Computed values

Q: What does r2SCAN give for trigonal Au2 Mn2 O1 S3(11-22) surface [P3m1, no. 156]?
A: The surface energy is 0.58 J/m2.

Q: What does HSE06 give for orthorhombic Gd2 Li1 N8 Na1 Si4 [Pca21, no. 29]?
A: The calculated least direct gap is 4.68 eV, the density is 5.15 g/cm³ and the energy above competing phases is 29 meV/atom.

Q: What does r2SCAN give for BaSi2Se5 [I-42d]?
A: The energy of formation is -1.04 eV/atom.

Task: estimate the r2SCAN result for Ti4MoN6 [C2/m].
Answer: density 5.59 g/cm³, cohesive energy 6.35 eV/atom and states at Fermi level 0.39 per eV per atom

Task: estimate the r2SCAN result for tetragonal Ni1 Pd4(130) surface [I4/m, no. 87].
Answer: work function 4.62 eV

Q: What does r2SCAN+rVV10 give for rhombohedral B4 Ga3 O12 Tl1 [R-3c, no. 167]?
A: The density-of-states mass of the electrons is 0.66 mₑ, the density-of-states mass of the holes is 2.93 mₑ, the electrons' least distance to the next band, among the states near their edge is 1.03 eV, the electron mass in the lightest direction is 0.54 mₑ, the electron mass in the heaviest direction is 1.09 mₑ and the distance from the electrons' edge to the other spin's is 0.00 eV.

Task: estimate the QSGW result for orthorhombic Ga1 Mg2 Na1 Te4 [Pmn21, no. 31].
Answer: calculated band gap 3.91 eV

Q: What does HSE06 give for tetragonal Be2 In1 Li1 Se4 [I-4, no. 82]?
A: The net moment is 0.00 μB/atom.

Q: What does HSE06 give for trigonal O5 Si1 Tl1 V1 [P3121, no. 152]?
A: The calculated least direct gap is 3.91 eV.

Task: estimate the r2SCAN result for rhombohedral Cl6 Lu1 Y1 [R-3, no. 148].
Answer: net moment 0.00 μB/atom

Task: estimate the r2SCAN result for a neutral nitrogen-site vacancy (VN) in monoclinic N4 Sc2 Sr3 [C2/c, no. 15] (N-rich limit).
Answer: defect formation energy 3.96 eV

Q: What does r2SCAN give for YZn2 [Fd-3m]?
A: The calculated band gap is 0.00 eV.

Task: estimate the r2SCAN result for Zn2TaN3 [Cmc21].
Answer: electronic permittivity by r2SCAN 6.35

Task: estimate the r2SCAN+U result for cubic Ba2 Nb1 Ni1 O6 [Fm-3m, no. 225] (remark: the magnetic order is undecided).
Answer: net moment 0.10 μB/atom

Task: estimate the r2SCAN result for rhombohedral Co18 Cu7 Ir1 Ni14 [R3m, no. 160] (remark: the magnetic order is undecided).
Answer: largest atomic moment 2.00 μB, magnetisation 1.15 T, size of the spin polarisation at Fermi level 54 % and lead of parallel spins over the best other order 0.0 meV per magnetic atom

Task: estimate the the study of adsorption in HSE06 (starting from r2SCAN's structures) result for hexagonal Ir2 Ru1 Zn9(0001) surface [P63/mmc, no. 194].
Answer: adsorption energy of C by HSE06 4.24 eV, adsorption energy of CH3 by HSE06 0.87 eV and adsorption energy of C less that of CH3 by HSE06 3.37 eV

Q: What does r2SCAN give for tetragonal Al2 Ca3 Hf2 O12 Si1 [I-42d, no. 122]?
A: The net moment is 0.00 μB/atom.

Q: What does r2SCAN give for triclinic Dy3 Ga3 O12 Sc2 [P1, no. 1]?
A: The volume is 11.0 Å³/atom.

Q: What does r2SCAN give for CaAl2O4 [R-3m]?
A: The density is 3.34 g/cm³, the energy above competing phases is 198 meV/atom and the cohesive energy is 6.08 eV/atom.
In experiments on CaAl2O4 (monoclinic, P21/c), the density is 2.89 g/cm³.

Q: What does r2SCAN give for CsTa2WTeSe3S2 [Pmm2]?
A: The bulk modulus is 29 GPa.

Q: What does HSE06 give for Sr2CoMnSi2O10 [P21/c]?
A: The calculated band gap is 1.59 eV.

Task: estimate the r2SCAN result for cubic Sb1 Ti1 [P213, no. 198].
Answer: bulk modulus 111 GPa

Task: estimate the r2SCAN result for monoclinic S5 Sc3 Tl1 [P21/m, no. 11].
Answer: volume 23.1 Å³/atom

Q: What does r2SCAN give for rhombohedral F1 Lu1 O1 [R-3m, no. 166]?
A: The bulk modulus is 160 GPa.